DFT results

[HSE06 ΔSCF on r2SCAN+rVV10 geometries] fluorinated m-HfO2(-111) slab with 18.3 F atoms per nm² of surface, Si atom (bonded to 3 H and N) of intact adsorbed SiH3(NiPr2), 0.76 nm⁻² coverage (remark: its lab check passed, but had no case like this; the surface is metastable, as it has a lower form; a bond of the surface opens): core-level Si 2p3/2 binding energy (from the vacuum level of the adsorbate-free surface, calibrated to one measured line) = 106.92 eV
[PBEsol ΔSCF on r2SCAN+rVV10 geometries] bare β-Si3N4(0001), surface Si atom (bonded to 3 N, and to C of the adsorbate; 0.2 Å below the adsorbate-free surface's top heavy atom) beside intact adsorbed AlMe2(OiPr), coverage 0.67 per nm² (remark: its lab check passed, but had no case like this; the surface is metastable, as it has a lower form; at best metastable, as a reacted form is lower): core-level Si 2p3/2 binding energy (from the vacuum level of the adsorbate-free surface, calibrated to one measured line) = 106.40 eV, core-level Si 2p3/2 binding-energy shift (relative to the substrate's own line) = -0.32 eV
[PBEsol ΔSCF on r2SCAN+rVV10 geometries] bare Si(100) in the p(2×2) buckled-dimer reconstruction, surface Si atom (bonded to 3 Si, and to Ta of the adsorbate; 0.2 Å below the adsorbate-free surface's top heavy atom) beside intact adsorbed Ta(NtBu)(NEt2)3, 0.42 nm⁻² coverage (remark: its lab check passed, but had no case like this; at best metastable, as a reacted form is lower): core-level Si 2p3/2 binding energy (from the vacuum level of the adsorbate-free surface, calibrated to one measured line) = 103.79 eV, core-level Si 2p3/2 binding-energy shift (relative to the substrate's own line) = -0.55 eV
[r2SCAN ΔSCF on r2SCAN+rVV10 geometries] amorphous SiO2 surface with Si-CH3 species at an areal density of 4.1 nm⁻², surface Si atom (bonded to 2 O and C, and to N of the adsorbate; 1.5 Å below the adsorbate-free surface's top heavy atom) beside adsorbed atomic N, 0.69 nm⁻² coverage (remark: its lab check passed, but had no case like this; one small patch, and a learned potential made the glass; at best metastable, as a reacted form is lower; a bond of the surface opens): core-level Si 2p3/2 binding energy (from the vacuum level of the adsorbate-free surface, calibrated to one measured line) = 106.97 eV, core-level Si 2p3/2 binding-energy shift (relative to the substrate's own line) = -1.12 eV, initial-state part of the Si 2p3/2 shift (relative to the substrate's own line) = -0.89 eV, final-state (screening) part of the Si 2p3/2 shift (relative to the substrate's own line) = -0.23 eV
[r2SCAN ΔSCF on r2SCAN+rVV10 geometries] clean CoSi2(111) surface with Si–Co–Si trilayer termination, Si atom (in I2Si; bonded to 2 I, and to Co and Si of the surface) of reacted SiI4 (split into I2Si (on Co and Si) and 2 × I (on Co and Si)), 0.91 nm⁻² coverage (remark: its lab check passed, but had no case like this; other products may be lower): core-level Si 2p3/2 binding energy (from the Fermi level, calibrated to one measured line) = 100.12 eV, core-level Si 2p3/2 binding-energy shift (relative to the substrate's own line) = 0.73 eV, initial-state part of the Si 2p3/2 shift (relative to the substrate's own line) = 1.10 eV, final-state (screening) part of the Si 2p3/2 shift (relative to the substrate's own line) = -0.37 eV
[RPBE ΔSCF on r2SCAN+rVV10 geometries] bare C54-TiSi2(001), surface Si atom (bonded to 2 Si and 4 Ti, and to S of the adsorbate; level with the adsorbate-free surface's top heavy atom) beside intact adsorbed SO2, coverage 0.64 per nm² (remark: its lab check passed, but had no case like this; the thin slab distorts; the surface is metastable, as it has a lower form; at best metastable, as a reacted form is lower): core-level Si 2p3/2 binding energy (from the Fermi level, calibrated to one measured line) = 99.46 eV, core-level Si 2p3/2 binding-energy shift (relative to the substrate's own line) = 0.38 eV
[RPBE ΔSCF on r2SCAN+rVV10 geometries] bare, unpassivated NiSi(010) (space group No. 62, Pnma setting, b shortest), surface Si atom (bonded to 4 Ni and Si, and to F of the adsorbate; 0.1 Å above the adsorbate-free surface's top heavy atom; one of 2 alike) beside reacted SF4 (split into F2S (on Ni) and 2 × F (on Si)), 0.89 nm⁻² coverage (remark: its lab check passed, but had no case like this; the thin slab distorts; the surface is metastable, as it has a lower form; other products may be lower): core-level Si 2p3/2 binding energy (from the Fermi level, calibrated to one measured line) = 100.11 eV, core-level Si 2p3/2 binding-energy shift (relative to the substrate's own line) = 0.44 eV
[r2SCAN ΔSCF on r2SCAN+rVV10 geometries] sphalerite-type ZnS(110) with one H2S for each top-layer Zn, one third of them dissociated into SH and H, Si atom (in C5H16NSi, which has no bond to the surface; bonded to 3 C and N) of reacted SiMe3(NMe2) (turned into C5H16NSi (with H from the slab, with no bond to the surface)), 0.82 nm⁻² coverage (remark: its lab check passed, but had no case like this; the surface is metastable, as it has a lower form; other products may be lower): core-level Si 2p3/2 binding energy (from the vacuum level of the adsorbate-free surface, calibrated to one measured line) = 107.16 eV
[HSE06 ΔSCF on r2SCAN+rVV10 geometries] Si0.5Ge0.5(100)(2×1) surface with one hydrogen atom bonded to each end of every dimer, surface Si atom (bonded to 2 Ge, and to N of the adsorbate; level with the adsorbate-free surface's top heavy atom) beside intact adsorbed NH, 0.82 nm⁻² coverage (remark: one random arrangement of the alloy; at best metastable, as a reacted form is lower; a bond of the surface opens): core-level Si 2p3/2 binding energy (from the vacuum level of the adsorbate-free surface, calibrated to one measured line) = 104.45 eV, core-level Si 2p3/2 binding-energy shift (relative to the substrate's own line) = 0.45 eV
[PBEsol ΔSCF on r2SCAN+rVV10 geometries] bare Ge(100) in the p(2×2) buckled-dimer reconstruction, Si atom (in Cl5Si2; bonded to 2 Cl and Si, and to Ge of the surface) of reacted Si2Cl6 (split into Cl5Si2 (on Ge) and Cl (on Ge)), 0.78 nm⁻² coverage (remark: its lab check passed, but had no case like this; other products may be lower): core-level Si 2p3/2 binding energy (from the vacuum level of the adsorbate-free surface, calibrated to one measured line) = 106.29 eV
[HSE06 ΔSCF on r2SCAN+rVV10 geometries] hydroxylated α-Al2O3(0001) slab carrying 15.3 bridging OH groups per square nanometer of surface, Si atom (in SiH; bonded to H, and to 3 O of the surface) of the adsorbed product of the step O-H* + (O)2SiHCl* → (O)3SiH* + HCl (earlier: SiHCl3 binds at O-H and loses Cl as HCl, then the grafted group loses Cl as HCl to another O-H), 0.73 nm⁻² coverage (remark: its lab check passed, but had no case like this; the product may have lower forms): core-level Si 2p3/2 binding energy (from the vacuum level of the adsorbate-free surface, calibrated to one measured line) = 105.75 eV
[r2SCAN ΔSCF on r2SCAN+rVV10 geometries] clean 4H-SiC(11-20) surface, surface Si atom (bonded to 3 C, and to O of the adsorbate; 0.1 Å below the adsorbate-free surface's top heavy atom) beside intact adsorbed acetylacetone (enol), 0.93 nm⁻² coverage (remark: at best metastable, as a reacted form is lower): core-level Si 2p3/2 binding energy (from the vacuum level of the adsorbate-free surface, calibrated to one measured line) = 105.51 eV, core-level Si 2p3/2 binding-energy shift (relative to the substrate's own line) = -0.03 eV, initial-state part of the Si 2p3/2 shift (relative to the substrate's own line) = -0.32 eV, final-state (screening) part of the Si 2p3/2 shift (relative to the substrate's own line) = 0.29 eV
[PBEsol ΔSCF on r2SCAN+rVV10 geometries] bare (110)-oriented tantalum surface, Si atom (in C6H14NSi; bonded to N, and to 4 Ta of the surface) of reacted SiH3(NiPr2) (split into C6H14NSi (on Ta) and 3 × H (on Ta)), 0.81 nm⁻² coverage (remark: its lab check passed, but had no case like this; other products may be lower): core-level Si 2p3/2 binding energy (from the Fermi level, calibrated to one measured line) = 98.75 eV
[r2SCAN ΔSCF on r2SCAN+rVV10 geometries] fluorinated anatase TiO2(101), with 5.2 terminal F and 5.2 bridging F per nm², Si atom (in H2ISi; bonded to 2 H and I, and to F of the surface) of reacted SiH2I2 (split into FH2ISi (with F from the slab, with no bond to the surface) and I (on Ti)), 0.86 nm⁻² coverage (remark: its lab check passed, but had no case like this; other products may be lower): core-level Si 2p3/2 binding energy (from the vacuum level of the adsorbate-free surface, calibrated to one measured line) = 108.09 eV
[PBEsol ΔSCF on r2SCAN+rVV10 geometries] bare TiN(100), Si atom (bonded to 2 F, and to N of the surface) of intact adsorbed SiF2, coverage 0.86 per nm² (remark: its lab check passed, but had no case like this): core-level Si 2p3/2 binding energy (from the Fermi level, calibrated to one measured line) = 101.38 eV
[r2SCAN ΔSCF on r2SCAN+rVV10 geometries] Ru(0001), with a full layer of H in fcc hollows, Si atom (bonded to 4 H, and to 3 Ru of the surface) of intact adsorbed SiH3, coverage 0.99 per nm² (remark: its lab check passed, but had no case like this; a bond of the surface opens): core-level Si 2p3/2 binding energy (from the Fermi level, calibrated to one measured line) = 99.98 eV
[RPBE ΔSCF on r2SCAN+rVV10 geometries] TaN(100) (cubic, clean, distorted), Si atom (bonded to 2 H and 2 I, and to N of the surface) of intact adsorbed SiH2I2, 0.65 nm⁻² coverage (remark: its lab check passed, but had no case like this; the thin slab distorts; the surface is metastable, as it has a lower form; the slab is probably too thin, so it may be 0.4 eV off; at best metastable, as a reacted form is lower): core-level Si 2p3/2 binding energy (from the Fermi level, calibrated to one measured line) = 101.72 eV
[RPBE ΔSCF on r2SCAN+rVV10 geometries] bare (111)-oriented aluminum surface, Si atom (bonded to 3 H and N) of intact adsorbed SiH3(NMe2), 0.91 nm⁻² coverage (remark: its lab check passed, but had no case like this): core-level Si 2p3/2 binding energy (from the Fermi level, calibrated to one measured line) = 101.73 eV